HISS + transition-state theory with a kT/h prefactor gives a threefold-coordinated N with a dangling bond (bonded to three Ga) near the Al2O3/GaN(0001) interface (1.0 Å into the GaN from interface 2, the N face, (000-1), of GaN against Al2O3, total charge +1, reaction: among the atoms of N-H + H on an anion, a step that breaks N-H, O-H, Al-O, Al-O and Al-O and forms N-H, O-Al and O-H) (remark: one path at one site in one model; a more direct path may be much lower; more than one step, with one saddle converged; the reactants have a lower arrangement; not checked against measurements) a log10 of the zero-point-corrected forward rate per second (at 125 °C) of 2.5 and a log10 of the zero-point-corrected forward rate per second (at 400 °C) of 7.0. r2SCAN+rVV10 predicts that the reaction OctPO3H2 → C8H18O3P* + H* (by O-H scission; OctPO3H2 = octylphosphonic acid) on bare Ru(0001) (1.57 nm² cell) (remark: crowded by its periodic images) has a O-H distance at the transition state (a bond that the reaction breaks) of 1.24 Å, a lower bound on the transition state's imaginary frequency of 1160 cm-1 and a zero-point correction to the transition-state energy (relative to the separated reactants) of -0.27 eV. LAK on r2SCAN geometries predicts that an O atom (bonded to 3 In; 3.27 Å from the defect) at interstitial H (charge -1; as H on metal; nearest metals Zn at 1.6 Å, Ga at 2.0 Å, Zn at 3.0 Å, Zn at 3.1 Å and In at 3.2 Å) in amorphous InGaZnO4 of low density (5.53 g/cm³) (remark: such values missed their lab check; a learned potential made the glass; usually not the lowest form at this charge) has a quadrupole coupling C_Q of ¹⁷O of 3.54 MHz. transition-state theory on r2SCAN+rVV10 predicts that the reaction HfI4 → HfI4* (between the inhibitors) at a full inhibitor layer of (dimethylamino)trimethylsilane (bound by SiMe3(NMe2) + H* → SiC3H9* + C2H7N; 2.5 per nm²), less one molecule per cell, on amorphous HfO2 with 6.7 OH per nm² (1.19 nm² cell, gas at 10 Pa) (remark: not checked against measurements; a higher saddle may lie on the way; a lower path may exist; from a constrained structure, not a true saddle; one patch of a glass that a learned potential made; the product can fall back, so it assumes a further step that takes 1 s; the top may be a constrained point on the way into the layer; with estimated vibrations) has a log10 of the net rate per site in s⁻¹, ignoring competing reactions (150 °C) of 2.8, a log10 of the net rate per site in s⁻¹, ignoring competing reactions (250 °C) of 2.3 and a log10 of the net rate per site in s⁻¹, ignoring competing reactions (350 °C) of 0.8.